Calculated properties

Q: What does r²SCAN give for an O atom (bonded to 3 In and 1 Ga; 3.91 Å from the defect) at interstitial H (charge +1; as a hydroxyl; nearest metals Zn at 2.5 Å, Ga at 2.7 Å, In at 2.8 Å, Zn at 2.9 Å and Zn at 3.0 Å) in amorphous InGaZnO4 of low density (5.53 g/cm³) (remark: not checked against measurements; a learned potential made the glass; without the cell's charged background, about 0.2 eV higher per unit of positive charge; with the core hole its sign may differ)?
A: The initial-state O 1s binding-energy shift (relative to its element's mean in the defect-free film) is 0.64 eV and the initial-state O 1s binding-energy shift (relative to the same atom without the defect) is 0.08 eV.